Simulation summary

We ran optB88-vdW//rev-vdW-DF2 on NH<sub>3</sub>* + F* → NH<sub>2</sub>* + HF* on Si-terminated NbSi<sub>2</sub>(10-12) (remark: the same calculation in rev-vdW-DF2 missed its lab check) and found that its activation barrier with respect to the separately adsorbed reactants is 1.24 eV.

When HF<sub>2</sub>⁻-mediated B–O bond scission in the B<sub>2</sub>O<sub>3</sub> model cluster B(OH)<sub>2</sub>-OB(OH)<sub>2</sub> in water (3 additional explicit water molecules, 1 M etchant, associative mechanism) is calculated with ωB97M-V/C-PCM//B3LYP-D4 (remark: this method missed its lab check), the relative Gibbs energy of the pre-reactive complex (25 °C, separated reactants as zero) is 12.4 kJ mol⁻¹, the G<sub>rel</sub> of the B–F bond-forming, H-transfer transition state TS1 (25 °C, zero at separated reactants) is 57.5 kJ mol⁻¹, the ΔG(INT) vs. separated reactants (adduct, 25 °C) is 14.1 kJ mol⁻¹, the ΔG‡ of the second TS (B–O scission with H transfer, 25 °C) measured from the separated reactants is 36.9 kJ mol⁻¹ and the Gibbs energy ΔG of the post-reactive complex relative to the reactants at infinite separation (25 °C) is -7.2 kJ mol⁻¹.

When Rh on Mo's site in 2H-MoS2 (P63/mmc) is calculated with r2SCAN+rVV10 with HSE06 band edges (remark: less sure for a partly filled d or f shell; a charge may not be stable; a lower state may be missing), the E(-/2-) - E<sub>VBM</sub> is 1.42 eV and the E<sub>CBM</sub> - E(-/2-) is 0.06 eV.

When the homoepitaxial Al adatom on fcc Al(311) (supercell enlarged to 132 sites, unreconstructed) is calculated with r2SCAN meta-GGA (remark: this method missed its lab check; a lower path may exist; no saddle was resolved above the path's highest minimum; the saddle point is unconfirmed), the diffusion barrier E<sub>m</sub> perpendicular to [0-11] is 0.90 eV.

When the gas-phase formation of Al(OOH)F<sub>2</sub> and HF from AlF<sub>3</sub> and H<sub>2</sub>O<sub>2</sub> by protonolysis is calculated with PBE0-D3(BJ)//ωB97X-D3(BJ), the Δ<sub>r</sub>H(298 K) is 26.6 kJ mol⁻¹.

We ran r2SCAN+rVV10 on the reaction O-H* + SiMe3(NMe2) → O-SiMe3* + HNMe2 (first ligand exchange) on hydroxylated Y<sub>2</sub>O<sub>3</sub> (bixbyite) (111), 3.1 bridging OH/nm^2 (1.94 nm² surface cell) (remark: this method missed its lab check on barriers) and found that its activation barrier relative to the adsorbed state is 0.99 eV, its saddle-point energy relative to the separated reactants is 0.15 eV, its backward barrier from the adsorbed products is 2.25 eV and its overall kinetic barrier for reaction and desorption (largest cumulative climb between any state and a later one) is 0.99 eV.

When diffusion of Si-site P via Si vacancies in C54-TiSi<sub>2</sub> (path: the lowest for long-range travel along one line) is calculated with DFT (PBEsol) (remark: not checked against measurements), the E<sub>m</sub> is 0.88 eV.

We ran ωB97M-V//ωB97X-D3(BJ) on the gas-phase dissociation PtOF2⁻ → PtOF⁻ + F (remark: not checked against measurements) and found that its reaction energy for dissociation at 0 K is 2.93 eV.

When the band of the O-H stretch of weakly hydrogen-bonded OH bonded to Si (the lower in wavenumber of 2 such; one mode per cell) at the reacting site before the step O-H* + O-MoCl4* → (O)2MoCl3* + HCl (earlier: MoCl5 binds at O-H and loses Cl as HCl) on a-SiO<sub>2</sub> with 4.1 surface OH sites per nm² (cell area 1.5 nm²) is calculated with rev-vdW-DF2 (remark: such values missed their lab check in r2SCAN+rVV10; one small patch, and a learned potential made the glass), the ν̃_harm is 3417 cm^-1.

When the gas-phase reaction Si(CH3)2(N(CH3)2)2 + B(OH)(OSiH3)2 → Si(CH3)2(N(CH3)2)(OB(OSiH3)2) + HN(CH3)2 (second reactant: a molecular model of boron's hydroxyl; surface modeled: silica) is calculated with ωB97M-V//ωB97X-D3(BJ), the Eckart transmission coefficient for the highest-energy transition state at 100 °C is 1, the Eckart transmission coefficient for the highest-energy transition state at 200 °C is 1, the Eckart transmission coefficient for the highest-energy transition state at 300 °C is 1 and the Eckart transmission coefficient for the highest-energy transition state at 400 °C is 1.

We ran HSE06 on r2SCAN+rVV10 geometries on antipolar orthorhombic (Pbca) ZrO2 with Mn on 3.12% of the cation sites and compensating vacancies on 1.56% of the O sites (stress-free, one quasi-random Zr31MnO63 cell) (remark: not checked against measurements) and found that its HOMO offset relative to the polar orthorhombic Pca2_1 phase, with levels aligned at the anions is -0.21 eV and its anion-aligned conduction band edge, with the polar Pca21 phase's conduction band edge as zero is -0.01 eV.

When the gas-phase dissociation SiF4(thf)⁺ (in loosely held pieces) → SiF3(thf) + F⁺ (thf: tetrahydrofuran) is calculated with ωB97M-V//ωB97X-D3(BJ) (remark: not checked against measurements), the reaction energy for dissociation at 0 K is 14.99 eV.

When an O atom (neighbours In at 2.13 Å (which has 6 O), In at 2.15 Å (6 O), In at 2.18 Å (5 O)) in amorphous In-Ga-Zn oxide (In:Ga:Zn = 3:1:2) (defect-free, quenched sample 2, 1 eV broadening, energy scale calibrated to ZnO's measured peak) is calculated with r2SCAN with half a core hole (remark: such values missed their lab check; a learned potential made the glass), the oxygen K-edge XAS onset (0.25 Mb cross-section threshold) is 530.53 eV, the centroid energy of the O K-edge absorption spectrum between 528 and 548 eV is 537.87 eV, the location of the 1st of 3 maxima in the O K-edge absorption cross-section is 533.0 eV, the energy position of oxygen K-edge XANES peak 2 of 3 is 536.0 eV and the oxygen K-edge NEXAFS peak position (3rd peak out of 3) is 538.9 eV.

When CHCHCCH* on Si-terminated IrSi(011) (setting with b < a < c) is calculated with rev-vdW-DF2 (remark: this method missed its lab check), the E<sub>form</sub> using CH<sub>4</sub> gas and H<sub>2</sub> gas as references is 4.55 eV.

We ran scalar-relativistic PBE0 on an isolated pair of neutral Li and Mn atoms (lowest electronic state found, head-on collision, by centre-of-mass energy) (remark: not checked against measurements) and found that its distance of closest approach at 1 eV is 1.867 Å, its distance of closest approach at 3 eV is 1.530 Å, its distance of closest approach at 10 eV is 1.127 Å, its distance of closest approach at 30 eV is 0.859 Å, its distance of closest approach at 100 eV is 0.615 Å and its distance of closest approach at 300 eV is 0.4173 Å.

We ran transition-state theory on optB88-vdW//r2SCAN+rVV10 on the reaction O-H* + Hf(OtBu)4 → O-Hf(OtBu)3* + tBuOH (Hf(OtBu)4 = tetrakis(tert-butoxo)hafnium) on amorphous WO<sub>3</sub> with an OH density of 4.1 nm⁻², as a model of native W oxide (1.46 nm² periodic slab, gas held at 10 Pa) (remark: r2SCAN+rVV10 missed its lab check on sticking probabilities; an upper limit; no saddle was found; one patch of a glass that a learned potential made) and found that its log10 of the reactive sticking coefficient at 250 °C is 0.0.

When Zr<sub>3</sub>NiO (No. 63) (geometry optimized at the r²SCAN level, axis convention a < c < b) is calculated with r2SCAN meta-GGA, the Fermi velocity averaged over the Fermi surface is 3.51 ×10⁵ m/s.

We ran HSE06 ΔSCF on a Si atom (bonded to 4 O at 1.59 to 1.70 Å; 2.4 Å into the amorphous SiO2 from the Si/SiO2 interface at the channel's upper face) in a stack of Al2O3/SiO2 on Si(001) (remark: atoms' shifts narrowly missed their lab check; one small model of the interface; the frozen core made Si's shifts 12% too large in test molecules; includes this model's interface dipole) and found that its E<sub>B</sub> − ⟨E<sub>B</sub>⟩ for Si 2p (average taken inside the Si layer) is 4.11 eV.

We ran RPBE + transition-state theory with r2SCAN vibrations on ZrSi (No. 63) (Si-rich by 0.2 at.%) (remark: the same calculation in r2SCAN missed its lab check on diffusion in compounds; a lower path may exist) and found that its local Arrhenius slope −k<sub>B</sub> ∂ln D/∂(1/T) at 300 °C for net-transport, non-tracer D of whole formula units along a is 3.84 eV, its base-10 logarithm of the formula-unit diffusion coefficient for net, non-tracer transport parallel to a, in cm²/s, at 100 °C is -54.9, its base-10 logarithm of the formula-unit diffusion coefficient for net, non-tracer transport parallel to a, in cm²/s, at 300 °C is -36.9 and its base-10 logarithm of the formula-unit diffusion coefficient for net, non-tracer transport parallel to a, in cm²/s, at 400 °C is -31.9.

When an O atom (neighbours Ga at 1.86 Å (which has 4 O), In at 2.05 Å (5 O), In at 2.10 Å (5 O)) in amorphous In-Ga-Zn-O (In:Ga:Zn = 4:1:1) (undefected host, quenched structure no. 3, broadening width 1 eV, energies corrected to reproduce the experimental peak in ZnO) is calculated with r2SCAN with a full core hole (remark: such values missed their lab check; a learned potential made the glass), the oxygen K-edge XAS onset (0.25 Mb cross-section threshold) is 531.91 eV, the centroid energy of the O K-edge absorption spectrum between 528 and 548 eV is 538.83 eV, the location of the 1st of 4 maxima in the O K-edge absorption cross-section is 534.3 eV, the energy position of oxygen K-edge XANES peak 2 of 4 is 538.0 eV, the oxygen K-edge NEXAFS peak position (3rd peak out of 4) is 540.6 eV and the X-ray absorption peak energy E<sub>p</sub> (O K edge, 4th of 4 peaks) is 543.2 eV.

When the step in which adsorbed CCHCCHO and adsorbed O react to give adsorbed CCHCCO and adsorbed OH on Ru(10-11) is calculated with RPBE//rev-vdW-DF2 (remark: not checked against measurements), the ΔE of reaction with adsorbates at infinite separation is 0.43 eV.

We ran B3LYP-D4/C-PCM with no outer waters on aqueous-phase [Zr(NO<sub>2</sub>)(OH)<sub>3</sub>(H<sub>2</sub>O)<sub>2</sub>] (distorted octahedral, singlet, ligand bound by 1 O; ligand, in any protonation state: nitrite) and found that its highest harmonic vibrational frequency is 3842 cm^-1.

We ran r2SCAN+rVV10 on a Pca2_1 ZrO<sub>2</sub> (101) slab in vacuum (12 cation layers) (polar c axis, OH⁻ groups added to the positive face and H⁺ ions to the negative face, 1 of each per 37 Å² surface cell) (remark: not checked against measurements) and found that its layer-resolved ECoN, cation layer 7 from the positive (P+) polar surface is 6.8, its layer-resolved ECoN, cation layer 8 from the positive (P+) polar surface is 6.8, its layer-resolved ECoN, cation layer 9 from the positive (P+) polar surface is 6.7, its layer-resolved ECoN, cation layer 10 from the positive (P+) polar surface is 6.8, its layer-resolved ECoN, cation layer 11 from the positive (P+) polar surface is 6.4 and its layer-resolved ECoN, cation layer 12 from the positive (P+) polar surface is 5.0.

We ran RPBE on rescaled r2SCAN geometries on a suspended (110)-oriented film, 1.09 nm in thickness, of Ir (No. 225) (8-atomic-layer slab, ordered O adsorption on the top side at a coverage of 9.5 × 10¹⁴ atoms/cm², conduction along [001] at 300 K) (remark: not checked against measurements) and found that its width-normalised ballistic conductance for a chemical potential shift of -0.2 eV is 12.1 G₀/nm, its width-normalised ballistic conductance for a chemical potential shift of -0.1 eV is 14.8 G₀/nm, its width-normalised ballistic conductance for a chemical potential shift of +0.1 eV is 13.7 G₀/nm and its width-normalised ballistic conductance for a chemical potential shift of +0.2 eV is 13.9 G₀/nm.